{"compound": "Be2CdZn2S5", "space_group": "R3m, no. 160", "system": "pressure: 16 GPa", "method": "DFT-PBEsol", "remark": "without LO-TO splitting", "highest zone-center phonon [cm-1]": 713}
{"compound": "ZnHOF", "space_group": "R3m, no. 160", "system": "input geometry with Cm symmetry", "method": "DFT-PBEsol", "remark": "without LO-TO splitting", "highest zone-center phonon [cm-1]": 3152}
{"compound": "SrCu2O2", "space_group": "I41/amd", "system": "+1% uniaxial strain along [001]", "method": "DFT-PBEsol", "remark": "without LO-TO splitting", "highest zone-center phonon [cm-1]": 603}
{"compound": "Ca6Te2Se3", "space_group": "C2/m, no. 12", "method": "DFT-PBEsol", "remark": "without LO-TO splitting", "highest zone-center phonon [cm-1]": 234}
{"compound": "ordered Hf0.5Ti0.5SeTe", "space_group": "P2/m, no. 10", "system": "under uniaxial strain of -1% in the [010] direction", "method": "r2SCAN+D3(BJ)", "remark": "without LO-TO splitting", "highest zone-center phonon [cm-1]": 255}
{"compound": "Ge2Sn7C", "space_group": "R3m, no. 160", "method": "PET-OMat-S (machine-learned potential)", "remark": "without LO-TO splitting", "highest zone-center phonon [cm-1]": 487}
{"compound": "Ga3AlP3Sb", "space_group": "Amm2", "system": "on the lattice of Ga3AlAs3Sb", "method": "DFT (r2SCAN)", "remark": "without LO-TO splitting", "highest zone-center phonon [cm-1]": 348}
{"compound": "Pt2HfGe2", "space_group": "I4/mmm, no. 139", "method": "PET-OMat-S (machine-learned potential)", "remark": "doubtful: it relaxed to a cell whose proportions differ from the given one's by over 8%; without LO-TO splitting", "highest zone-center phonon [cm-1]": 307}
{"compound": "LaHS2", "space_group": "P2_1/m, no. 11", "system": "under uniaxial strain of -1% in the [100] direction", "method": "PET-MAD-S 1.6 (machine-learned potential)", "remark": "without LO-TO splitting", "highest zone-center phonon [cm-1]": 2671}
{"compound": "HfGaSe", "space_group": "P4/nmm, no. 129", "method": "DFT-PBEsol", "remark": "without LO-TO splitting", "highest zone-center phonon [cm-1]": 226}
{"compound": "In2Al3N4Sb", "space_group": "Cm, no. 8", "method": "DFT-PBEsol", "remark": "without LO-TO splitting", "highest zone-center phonon [cm-1]": 692}
{"compound": "ZnMg3S3Se", "space_group": "R3m", "system": "+1.5% biaxial strain in the (11-20) plane, other dimensions held", "method": "DFT-PBEsol", "remark": "without LO-TO splitting", "highest zone-center phonon [cm-1]": 376}